DFT results

AgAl5 (Pmma) | HSE06 (remark: doubtful: differences from other cells or methods may come from unequal k-meshes, smearings or other settings) | average DOS within approximately ±0.4 eV of the Fermi level 0.321 states/eV per atom
FeCo2Ni9 (P4/mmm), at 4 GPa | WC | average DOS within approximately ±0.4 eV of the Fermi level 1.222 states/eV per atom | spin polarization ratio near the Fermi energy -70.58 % | maximum local spin moment 2.857 μ_B
Ga2Ru2Ca3Sr (Cm), +3.38% [010]/[100] shear strain | r2SCAN | average DOS within approximately ±0.4 eV of the Fermi level 0.639 states/eV per atom | total energy per atom referenced to zero strain 2.022 meV per atom | τ 0.609 GPa
La4CSeS (Imma) | r2SCAN | average DOS within approximately ±0.4 eV of the Fermi level 0.649 states/eV per atom
RuHfGe (Pnma), +1% biaxial (100) strain at constant perpendicular cell length | r2SCAN | average DOS within approximately ±0.4 eV of the Fermi level 0.339 states/eV per atom | total energy per atom referenced to zero strain 4.834 meV per atom | avg. in-plane stress (+ = tension) 4.681 GPa
hP12-tungsten diboride (P63/mmc) | LDA (VWN) | average DOS within approximately ±0.4 eV of the Fermi level 0.274 states/eV per atom
NbZr5C5 (C2/m), +1.5% [001] uniaxial strain | r2SCAN+D3(BJ)-ATM | average DOS within approximately ±0.4 eV of the Fermi level 0.313 states/eV per atom | total energy per atom referenced to zero strain 3.415 meV per atom | uniaxial normal stress (compression negative) 5.261 GPa
Sn3CuAgPd7 (Imm2) | PBEsol | average DOS within approximately ±0.4 eV of the Fermi level 0.395 states/eV per atom
Zr3Ni4Si3Ge (Imm2), -3% biaxial strain in the (001) plane | optB86b-vdW | average DOS within approximately ±0.4 eV of the Fermi level 0.402 states/eV per atom
WNb2MoSe8 (Pmm2) | OFR2 | average DOS within approximately ±0.4 eV of the Fermi level 0.517 states/eV per atom
CuAu2 (Cmcm) | WC | average DOS within approximately ±0.4 eV of the Fermi level 0.291 states/eV per atom
Au3InSb2 (Cmcm), +2% uniaxial strain along [100] | PBEsol | average DOS within approximately ±0.4 eV of the Fermi level 0.367 states/eV per atom | total energy per atom referenced to zero strain 1.139 meV per atom | uniaxial normal stress (compression negative) 0.859 GPa
Mo2TiWS8 (Imm2), uniaxial [001] strain of +2.4%, laterally clamped | rev-vdW-DF2 | average DOS within approximately ±0.4 eV of the Fermi level 0.304 states/eV per atom | total energy per atom referenced to zero strain 5.974 meV per atom | uniaxial normal stress (compression negative) 4.612 GPa
Cu4AlInS6 (Cm) | rev-vdW-DF2 | average DOS within approximately ±0.4 eV of the Fermi level 0.522 states/eV per atom
CrWB8 (Pmn21), at 4 GPa | r2SCAN | average DOS within approximately ±0.4 eV of the Fermi level 0.106 states/eV per atom
AlMg3B8 (P6/mmm) | SG4 | average DOS within approximately ±0.4 eV of the Fermi level 0.189 states/eV per atom | G_H 126.9 GPa | Young's modulus (Voigt–Reuss–Hill average) 303.1 GPa | single-crystal elastic constant C11 490.0 GPa | single-crystal elastic constant C12 66.69 GPa | single-crystal elastic constant C13 26.45 GPa
IrGe4 (P3121), uniaxial [11-20] strain of +2%, laterally clamped | r2SCAN | average DOS within approximately ±0.4 eV of the Fermi level 0.203 states/eV per atom | total energy per atom referenced to zero strain 4.250 meV per atom | uniaxial normal stress (compression negative) 3.839 GPa
ordered InSb0.5As0.5 (P-6m2) | r2SCAN | average DOS within approximately ±0.4 eV of the Fermi level 0.417 states/eV per atom
Mo3SnSSe7 (P3m1) | SG4 | average DOS within approximately ±0.4 eV of the Fermi level 0.220 states/eV per atom
MoTaV4Zr2Ge4 (I4mm) | AM05 | average DOS within approximately ±0.4 eV of the Fermi level 0.568 states/eV per atom
SnZr3TaO10 (R3m) | PBEsol | average DOS within approximately ±0.4 eV of the Fermi level 0.137 states/eV per atom
Ba2MnZn2As2O2 (I4/mmm), spins ferromagnetic | WC | average DOS within approximately ±0.4 eV of the Fermi level 0.290 states/eV per atom | spin polarization ratio near the Fermi energy -66.56 % | maximum local spin moment 3.818 μ_B
In2BN2Sb (P3m1) | rev-vdW-DF2 | average DOS within approximately ±0.4 eV of the Fermi level 0.139 states/eV per atom
Zn2Ni9Fe (P4/mmm) | rSCAN | average DOS within approximately ±0.4 eV of the Fermi level 0.767 states/eV per atom | spin polarization ratio near the Fermi energy -51.08 % | maximum local spin moment 3.118 μ_B
AlMnNb (P63/mmc), spins antiparallel between neighbouring (0001) planes | HISS | average DOS within approximately ±0.4 eV of the Fermi level 0.475 states/eV per atom | spin polarization ratio near the Fermi energy 40.61 % | maximum local spin moment 4.373 μ_B
SnCd6S3Se4 (Cm) | LDA | average DOS within approximately ±0.4 eV of the Fermi level 0.095 states/eV per atom
ordered Sb2Se0.5S0.5 (P-3m1), fixed Bi4SeS cell | rVV10 | average DOS within approximately ±0.4 eV of the Fermi level 0.577 states/eV per atom
NbN (Cmcm), on the lattice of MoN | PBEsol | average DOS within approximately ±0.4 eV of the Fermi level 0.304 states/eV per atom
Ca7Bi3O2 (I4/mmm), +1.6% biaxial strain in the (001) plane | LDA | average DOS within approximately ±0.4 eV of the Fermi level 0.501 states/eV per atom
C2H6Cu (P21/c) | MS2 | average DOS within approximately ±0.4 eV of the Fermi level 0.087 states/eV per atom
AlIn6P3As4 (R3m), at a pressure of 1 GPa | r2SCAN | average DOS within approximately ±0.4 eV of the Fermi level 0.399 states/eV per atom
Co7Al2 (P-3m1), spins alternating (11-20) planes | PBEsol | average DOS within approximately ±0.4 eV of the Fermi level 1.666 states/eV per atom | maximum local spin moment 0.000 μ_B | energy relative to the ferromagnetically initialized state 27.23 meV per Co atom